Simulation summary

A two-dimensional crystal of Mo1 O6 Te1 Zn1 [P2_12_12, #18] (layer number N = 1) was studied in r2SCAN+D3(BJ), where its E_vac − E_CBM equals 4.8 eV.
Within optPBE-vdW, a (110) film of Ca3SnSe4 (about 12 Å thick ({100} on the underlying cubic axes)) is found to have an E_vac − E_CBM of 2.8 eV.
A two-dimensional crystal of ordered InTe0.5Se0.5 [P6_3mc, #186] (thickness of 2 layers) was studied in DFT-LDA (remark: doubtful), where its E_vac − E_CBM equals 5.2 eV.
Within r2SCAN meta-GGA, the (11-20) surface of CaHgI2 [R-3m] (6.6 Å film) is found to have an E_vac − E_CBM of 2.2 eV.
The (11-20) surface of ZnAlAsSe [R3m] (4.0 Å film) was studied in r2SCAN meta-GGA, where its E_vac − E_CBM equals 3.1 eV.
Within HSE12s, a (1 0 0) slab of Cl1 I2 Li3 [Imm2, #44] (4.3 Å slab) is found to have an E_vac − E_CBM of 1.8 eV.
Within DFT (PBEsol), the (001) surface of orthorhombic TlO4Cl [Pnma] (11.2 Å film) is found to have an E_vac − E_CBM of 2.6 eV.
A (1 1 0) slab of Au1 Ba2 P1 [Fm-3m, #225] (13.8 Å slab) was studied in HSE03, where its E_vac − E_CBM equals 2.3 eV.
Within EV93, a neutral Te vacancy in a sheet of WSTe (48-atom cell) (remark: doubtful) is found to have an E_vac − E_CBM of 4.4 eV.
Within HSE06 hybrid DFT, a (0 1 0) slab of Be2 Te3 Zn1 [Cc, #9] (18.3 Å slab) is found to have an E_vac − E_CBM of 3.1 eV.
A (11-20) slab of ordered Cd0.5Zn0.5S0.75Te0.25 [R3m, #160] (4.0 Å slab) was studied in r2SCAN meta-GGA, where its E_vac − E_CBM equals 3.3 eV.
A (1 1 0) slab of As1 Ga1 In1 N1 [Pmc2_1, #26] (16.4 Å slab) was studied in HSE06 hybrid DFT, where its E_vac − E_CBM equals 4.5 eV.